fully quasi-harmonic phonons in HSE06 (with r2SCAN's k-mesh correction) run on rock salt CaO (Fm3̄m) finished: mean linear thermal expansion at 300 K in the full quasi-harmonic approximation by HSE06 = 12.7 10⁻⁶/K; vs measured: linear thermal expansion coefficient = 13.8 10⁻⁶/K (rock salt)